First-principles data

When a two-dimensional crystal of sodium tin bromide is calculated with HISS+SOC, the VBM depth below vacuum is 7.00 eV.
We ran vdW-DF3-opt1 on the NaBeP(100) surface (P4/nmm, tetragonal) (5.6 Å film) and found that its VBM depth below vacuum is 3.94 eV.
We ran DFT (PBEsol) on the AlB$_2$P$_2$As(100) surface (I$\bar{4}$m2, tetragonal) (3.4 Å film) and found that its VBM depth below vacuum is 4.85 eV.
We ran r2SCAN meta-GGA on the orthorhombic ordered Ba0.5Ca0.5O(010) surface (Pnma) (9.2 Å film) and found that its VBM depth below vacuum is 2.34 eV.